Calculated properties

[DFT (PBEsol)] Al₂AsInSr in P3m1, trigonal, P_As defect, 1-in-6 replacement: cell length a = 4.372 Å, length of lattice vector c = 7.547 Å, average bond length at the dopant site (4 nearest neighbors) = 2.570 Å, relative variation of the volume per atom = -0.792 %
[DFT (PBEsol)] GeSi₄Sn in Imm2, orthorhombic: cell length a = 3.997 Å, b lattice parameter = 4.003 Å, length of lattice vector c = 17.00 Å, calculated density = 3.709 g cm⁻³, nearest-neighbor distance averaged over all atoms = 2.424 Å, shortest distance between non-H atoms = 2.385 Å
[PBE+D3(BJ)] Sn2S3Te in Pmc21: density of electronic states g(E) within roughly 0.4 eV on either side of the Fermi level = 0.183 states/eV per atom
[DFT (PBEsol)] lithium calcium silicate (Li₂CaSiO₄) in I4̄2m, tetragonal, (100) face, 10.0 Å slab: electron affinity = 2.93 eV
[DFT (PBEsol)] TiVFe2 in P4/mmm: average volume per atom = 12.0 Å^3/atom
[DFT (PBE)] Br₄Ca₄Si in P4̄3m, cubic: average volume per atom = 36.1 Å^3/atom
[DFT (PBE)] Pb₂SSe in R3̄m, rhombohedral, (112̄0) face, 8.6 Å slab: electron affinity = 3.44 eV
[DFT (r2SCAN)] SrZn5 in P6/mmm: density of electronic states g(E) within roughly 0.4 eV on either side of the Fermi level = 0.353 states/eV per atom